First-principles data

zinc-blende CdTe [No. 216], vanadium-on-Cd substitution by DFT-HSE06 → nearest-neighbour V–Te distance, charge state +1 2.69 angstrom, off-center displacement of V (charge state +1) 0.07 angstrom, nearest-neighbour V–Te distance, charge state 0 2.76 angstrom, off-center displacement of V (charge state 0) 0.11 angstrom
CsCl-type IrGa [No. 221] by DFT-PBEsol → a-axis length 3.020 angstrom; vs measured: a = 3.004 Å (CsCl type)
monoclinic HfO2 [No. 14], (Va(O)–F(O)) defect complex, on the O site with 4 Hf neighbours at a mean 2.20 Å and the O site with 3 Hf neighbours at a mean 2.08 Å, net spin 1 μB at charge 0 and 0 μB at charge -1 by DFT-r2SCAN (remark: such barriers missed their lab check, and real ones can be far lower) → classical barrier to electron trapping by the defect in charge state 0, from configuration-coordinate curves 0.11 eV, Marcus barrier for electron capture in charge state 0 0.11 eV
beta-Ga2O3, point defect Ni(Ga), in its lowest form at each charge by DFT-HSE06 (remark: not checked against measurements) → relaxation volume in charge state -1 with the Fermi level at the valence band maximum 2.6 Å³, relaxation volume in charge state -1 with the Fermi level at the conduction band minimum -4.8 Å³